rVV10 gives Hf2TiSe4Te2 in P3m1 a B_0 of 33 GPa. DFT-PBEsol gives MgLaScCd in F-43m a B_0 of 51 GPa. PET-MAD-S 1.6 (machine-learned potential) gives TiNb2Mo3 in Amm2 a B_0 of 153 GPa. DFT-PBEsol predicts that CaYS2 in P4/mmm has a B_0 of 83 GPa. SevenNet-l3i5 (machine-learned potential) gives Mn4BC in I422 a B_0 of 217 GPa. DFT-PBEsol gives Cu2CdSnSTe3 in Cm a B_0 of 56 GPa. DFT-PBEsol predicts that GaAlB2N4 in Cm has a B_0 of 263 GPa. DFT-PBEsol predicts that TiNbMo4 in F-43m has a B_0 of 224 GPa. DFT-PBEsol predicts that Y2Hf2O7 in C2/m has a B_0 of 112 GPa. DFT-PBEsol gives Sc2Ge2Te7 in C2/m a B_0 of 28 GPa. PET-MAD-S 1.6+D3(BJ) (machine-learned potential) gives Al3GaP2AsSb in Pmm2 a B_0 of 69 GPa. PET-OMat-S (machine-learned potential) gives Co2FeZn in P4/mmm a B_0 of 159 GPa. PET-OMat-S (machine-learned potential) gives HfPd6Zn in P4/mmm a B_0 of 155 GPa. SevenNet-l3i5 (machine-learned potential) predicts that MoIrNiZn in I-4m2 has a B_0 of 202 GPa. SevenNet-l3i5 (machine-learned potential) predicts that SnHf2SiO8 in Immm has a B_0 of 204 GPa. DFT-PBEsol gives AgCuGa in Cc a B_0 of 120 GPa. MACE-MPA-0 (machine-learned potential) gives CaCe2ZrO6 in R-3 a B_0 of 88 GPa. DFT-PBEsol gives Cd2Si2P3Sb in C2 a B_0 of 72 GPa. DFT-PBEsol gives Sc2InGaN4 in P2/m a B_0 of 205 GPa. MACE-MPA-0 (machine-learned potential) gives YGaSe2 in Pm a B_0 of 60 GPa. DFT-PBEsol predicts that YSc2GaN4 in R3m has a B_0 of 200 GPa. MACE-MPA-0 (machine-learned potential) gives TiRuAuPt in Pmmm a B_0 of 225 GPa. MACE-MPA-0 (machine-learned potential) predicts that Rb4HClBr2 in P2/m has a B_0 of 15 GPa. DFT-PBEsol predicts that Zn2SnSiSbAs3 in P1 has a B_0 of 63 GPa.